Calculated properties

[HISS] an S vacancy with added O near the interface of amorphous HfO2 on monolayer MoS2, 1.5 Å into the monolayer MoS2 from interface 1 (remark: one site in one model; not checked against measurements): detachment energy of oxygen as a free atom, with the charge state staying at 0 = 6.63 eV, passivation energy relative to a free O atom (positive for binding), EF at the valence-band edge of monolayer MoS₂ = 6.42 eV, Eb (>0 bound, free O atom reference) at midgap EF in ML MoS₂ = 6.63 eV, energy released on binding a free O atom, Fermi level at the conduction band minimum of monolayer MoS₂ = 5.44 eV
[HISS] nitrogen-vacancy–oxygen complex near the interface of Si₃N₄-capped polar GaN, 6.0 Å from the Si₃N₄/N-face GaN(0001̄) interface (interface 2), on the GaN side (remark: one site in one model; not checked against measurements): detachment energy of oxygen as a free atom, with the charge state staying at +1 = 8.13 eV, binding energy with respect to free atomic oxygen (positive if favorable) for a Fermi level at the GaN valence band edge = 6.70 eV, oxygen binding energy referenced to the isolated atom (Fermi energy at the center of the GaN bandgap, positive if favorable) = 8.13 eV, BE w.r.t. free O atom (positive = bound, EF at GaN CB edge) = 7.30 eV
[HISS] regular Si–Si bond with an extra O near the interface of SiO₂ on Si₀.₂₅Ge₀.₇₅(001) at its own relaxed lattice constant, depth in Si₀.₂₅Ge₀.₇₅ = 0.7 Å, relative to interface 2 (remark: one site in one model; not checked against measurements): detachment energy of oxygen as a free atom, with the charge state staying at 0 = 7.00 eV, binding energy with respect to free atomic oxygen (positive if favorable) for a Fermi level at the Si₀.₂₅Ge₀.₇₅ valence band edge = 7.00 eV, oxygen binding energy referenced to the isolated atom (Fermi energy at the center of the Si₀.₂₅Ge₀.₇₅ bandgap, positive if favorable) = 7.00 eV, BE w.r.t. free O atom (positive = bound, EF at Si₀.₂₅Ge₀.₇₅ CB edge) = 7.00 eV
[HISS] Si dangling bond (backed by two Si and one O) with added O near the interface of HfO2/SiO2 on Si(001), 0.6 Å deep in Si, interface 1, top SiO₂/Si(001) interface (remark: one site in one model; the site was built around H, so may be tight; a lower structure may be missing; not checked against measurements): detachment energy of oxygen as a free atom, with the charge state staying at 0 = 5.01 eV
[HISS] N vacancy with added O near the Si₃N₄/Si(001) interface, 2.1 Å deep in a-Si₃N₄, measured from interface 1 (remark: one site in one model; not checked against measurements): detachment energy of oxygen as a free atom, with the charge state staying at 0 = 7.84 eV
[HISS] V_N + O near the Al₂O₃/Al₀.₂₅Ga₀.₇₅N(0001) interface, 1.5 Å from the Al₂O₃/Ga-face Al₀.₂₅Ga₀.₇₅N(0001) interface (interface 1), on the Al₀.₂₅Ga₀.₇₅N side (remark: one site in one model; not checked against measurements): detachment energy of oxygen as a free atom, with the charge state staying at 0 = 7.50 eV, detachment energy of oxygen as a free atom, with the charge state staying at -1 = 7.34 eV, BE w.r.t. free O atom (positive = bound, EF at Al₀.₂₅Ga₀.₇₅N CB edge) = 7.34 eV
[HSE] C dangling bond (backed by three C, a C on a Si site of the top layer) with added O near the interface of SiO2 on the polar faces of 4H-SiC (model 4), 1.1 Å from the SiO₂/4H-SiC(0001) Si-face interface (interface 1), on the 4H-SiC side (remark: one site in one model; the site was built around H, so may be tight; a lower structure may be missing; the passivant also bonds to other atoms; the defect moves or rebonds away from this site; not checked against measurements): detachment energy of oxygen as a free atom, with the charge state staying at +1 = 3.99 eV, energy released on capture of an isolated oxygen atom from vacuum (EF − EV = 0 in 4H-SiC) = 3.99 eV
[HSE] near-interface Si dangling bond (three N neighbours) with an extra O, Si₃N₄ on polar-face Al₀.₂₅Ga₀.₇₅N, 1.0 Å deep in a-Si₃N₄ on N-face Al₀.₂₅Ga₀.₇₅N (0001̄), interface 2 (remark: one site in one model; the site was built around H, so may be tight; a lower structure may be missing; the passivant also bonds to other atoms; its rebonding leaves an atom further out short of a bond; not checked against measurements): detachment energy of oxygen as a free atom, with the charge state staying at +1 = 5.30 eV, binding energy with respect to free atomic oxygen (positive if favorable) for a Fermi level at the Al₀.₂₅Ga₀.₇₅N valence band edge = 5.30 eV, oxygen binding energy referenced to the isolated atom (Fermi energy at the center of the Al₀.₂₅Ga₀.₇₅N bandgap, positive if favorable) = 5.30 eV
[HISS] Ge dangling bond (backed by three O) with added O near the interface of GeO2 on Ge(001), 3.6 Å deep in a-GeO₂, measured from interface 2 (remark: one site in one model; the site was built around H, so may be tight; a lower structure may be missing; the passivant also bonds to other atoms; not checked against measurements): detachment energy of oxygen as a free atom, with the charge state staying at +1 = 5.34 eV, O detachment energy to a free atom (electron chemical potential at the Ge valence band top, positive if bound) = 5.34 eV